DFT results

Y3Rh2Sb3 in I4/mmm by DFT (r2SCAN) -> enthalpy of formation -1.11 eV atom⁻¹